First-principles data

- monoclinic hafnium dioxide, interstitial rhodium (Rhᵢ), charge +2, spin 1/2, about Ci symmetry, nucleus: Hf with 7 O at 2.04 to 2.25 Å and 1 Rh at 2.57 Å, 2.57 Å from the atom with the most spin, mean of 2 alike: DD-PBE0 on HSE06 geometries (remark: hardly checked against measurements for such a metal; the isotropic part lacks core polarization) isotropic hyperfine coupling constant of ¹⁷⁷Hf -2.62 MHz, ¹⁷⁷Hf dipolar HFC A_dip (A∥ = A_iso + 2A_dip) 0.49 MHz